Calculated properties

the reaction HCOOH* → HCOO* + H* on Mo(110) precovered with 7.1 CO per nm², 1.12 nm² cell | r2SCAN+rVV10//rev-vdW-DF2 (remark: the same calculation in rev-vdW-DF2 missed its lab check on clean surfaces' barriers; the layer rearranges into a higher form than its reference, and a lower one may exist; any barrier to entering the layer is left out) | energy of the transition state relative to the gas-phase reactant: -0.95 eV
Al(CH3)3* → Al(CH3)2* + CH3* over Rh(211) precovered with acetylacetonate at 1.7 nm⁻², 1.78 nm² cell, acac: acetylacetonate | optB88-vdW//rev-vdW-DF2 (remark: the same calculation in rev-vdW-DF2 missed its lab check on clean surfaces' barriers; any barrier to entering the layer is left out; only an estimate, as no saddle converged) | energy of the transition state relative to the gas-phase reactant: -2.21 eV
the reaction CH3OH* → CH3O* + H* on Ru(10-15) precovered with 1.8 (EtCp) per nm², 1.69 nm² cell | RPBE//rev-vdW-DF2 (remark: any barrier to entering the layer is left out) | energy of the transition state relative to the gas-phase reactant: 0.46 eV
SiH3Cl* → SiH3* + Cl* on Ru/Si-terminated CsCl-type RuSi(110) with 12.3 F/nm² preadsorbed, 0.97 nm² cell | rev-vdW-DF2 (remark: this method missed its lab check on clean surfaces' barriers; the layer has a lower arrangement that the search missed; the barrier may be far too high, as the path may not begin at the reactant's lowest pose; the surface itself rearranges; counts from the reactant's rearranged layer; the top may be too high, as its layer is in a higher form than the reactant's; may include a further rebuilding of the surface; only an estimate, as no saddle converged) | energy of the transition state relative to the gas-phase reactant: 0.87 eV